When rock salt yttrium monosulfide is calculated with r²SCAN, the magnetic moment is 0.00 μB per atom.
We ran r²SCAN+U on cesium dimolybdate [Cc, no. 9] and found that its magnetic moment is 0.00 μB per atom.
We ran r²SCAN on C14 Laves phase ZrRu2 and found that its magnetic moment is 0.00 μB per atom.
We ran r²SCAN on Ba2YAg5S6 [C2/m, no. 12] and found that its magnetic moment is 0.00 μB per atom.
We ran r²SCAN on HfZr3O6S2 [Pcca, no. 54] and found that its magnetic moment is 0.00 μB per atom.
We ran r²SCAN+D4 on TiNb [Pnma] (remark: the magnetic order is undecided) and found that its magnetic moment is 0.00 μB per atom.
When Cs2ReN3 [Cc, no. 9] is calculated with r²SCAN, the magnetic moment is 0.00 μB per atom.
We ran r²SCAN+rVV10 on Sr6Ge5N2 [Pmmn, no. 59] and found that its magnetic moment is 0.00 μB per atom.
We ran r²SCAN on Ag2CdSnSe4 [Pmn2_1, no. 31] and found that its magnetic moment is 0.00 μB per atom.
We ran r²SCAN+rVV10 on Cs5OsTa4OF29 [P1, no. 1] and found that its magnetic moment is 0.00 μB per atom.
When AgIn3 [Pm-3m, no. 221] is calculated with PBEsol, the magnetic moment is 0.00 μB per atom.
We ran r²SCAN on CaNi2O4 [P21/m] and found that its magnetic moment is 0.00 μB per atom.
When wurtzite silver bromide is calculated with r²SCAN, the magnetic moment is 0.00 μB per atom.
When Ti4B2C2O [P-3m1, no. 164] is calculated with r²SCAN, the magnetic moment is 0.00 μB per atom.
We ran r²SCAN on ZrTa2B6 [P6/mmm] and found that its magnetic moment is 0.00 μB per atom.
We ran r²SCAN on NiBe3 [P3m1] and found that its magnetic moment is 0.00 μB per atom.
We ran r²SCAN on Ca2RhO4 [Cmce, no. 64] (remark: the magnetic order is undecided) and found that its magnetic moment is 0.14 μB per atom.
When La2Th3O9 [I-4m2, no. 119] is calculated with HSE06, the magnetic moment is 0.00 μB per atom.
We ran r²SCAN on Ru2Rh2BeSi2 [Pnma, no. 62] and found that its magnetic moment is 0.00 μB per atom.
We ran HSE06 on Na3VOS3 [Cmc2_1, no. 36] and found that its magnetic moment is 0.00 μB per atom.
When Sc3CoC4 [Immm, no. 71] is calculated with PBEsol, the magnetic moment is 0.00 μB per atom.
When Ta9IrSb2 [I4/mmm, no. 139] is calculated with r²SCAN+rVV10, the magnetic moment is 0.00 μB per atom.
We ran r²SCAN+U on titanium(III) oxide [C2/c, no. 15] (remark: the magnetic order is undecided) and found that its magnetic moment is 0.00 μB per atom.
We ran PBE0 on BaCaSiO3(CN2) [Cc, no. 9] and found that its magnetic moment is 0.00 μB per atom.